Simulation summary

Na<sub>3</sub>Cl<sub>2</sub>Br (space group I4/mmm, No. 139), (110) biaxial strain, ε<sub>∥</sub> = +3%, ε<sub>⊥</sub> = 0
functional: DFT-PBEsol
calculated band gap E<sub>g</sub>: 4.36 eV

HfTi<sub>3</sub>N<sub>4</sub> (space group Cmmm, No. 65)
functional: GFN1-xTB (tight binding)
cell volume per atom: 9.3 Å^3/atom

TiMoRh<sub>3</sub>Co<sub>3</sub> (space group P4mm, No. 99), biaxial ε<sub>∥</sub> = -0.8%, (001) plane
functional: DFT-PBEsol
lattice parameter a: 3.657 Å
c-axis lattice parameter: 7.387 Å
volumetric mass density: 10.58 g cm⁻³
mean nearest-neighbor separation: 2.529 Å
shortest Mo–neighbor distance in the first coordination shell: 2.468 Å
longest center-to-vertex distance in the Mo coordination polyhedron: 2.627 Å

HfTa<sub>2</sub>Nb<sub>2</sub>N<sub>5</sub> (space group I4/mmm, No. 139)
functional: PBEsol+SOC
near-Fermi-level density of states (DOS, window half-width ≈ 0.2 eV): 0.362 states/eV per atom